| compound | case | functional | Bader charge of the reacting Cu atom at the transition state [e] | Bader charge of the reacting S atom at the transition state [e] | Bader charge of the reacting Al atom at the transition state [e] | Bader charge of the reacting C atom at the transition state [e] |
|---|---|---|---|---|---|---|
| clean (111) surface of copper | reaction [C4H9S]* + AlMe3 → Me* + [C4H9S]AlMe2 (AlMe3 = trimethylaluminium) at a full inhibitor layer of butanethiol (bound by BuSH → C4H9S* + ½ H2; 6.1 per nm²), less one molecule per cell,, A = 1.48 nm² per cell | r²SCAN+rVV10 | 0.14 | -0.56 | 2.26 | -0.38 |